Within WC, CsRb3Na2O6 (space group Pmm2, #25) is found to have an electron band mass of 1.66 m0. Within PBE+D3(BJ), SbI3Cl3F5 (space group P1, #1) is found to have an electron band mass of 2.15 m0. SnSi5Ge6 (space group Cm, #8) was studied in GFN1-xTB (tight binding) (remark: doubtful), where its electron band mass equals 0.31 m0. CaMgSiCO6 (space group R3) was studied in PBE+D4, where its electron band mass equals 0.79 m0. Within GLLB-SC, Sn2Ge2SSe3 (space group Pm, #6) is found to have an electron band mass of 0.24 m0. Within GLLB-SC, portlandite CaH2O2 is found to have an electron band mass of 0.56 m0. Within GLLB-SC, ZnGeBr6 (space group R3, #146) (remark: doubtful) is found to have an electron band mass of 0.77 m0. Ga3Al2AsSb4 (space group Imm2) was studied in GGA-PBEsol (remark: doubtful: the gap is so narrow that the bands may be inverted), where its electron band mass equals 0.03 m0.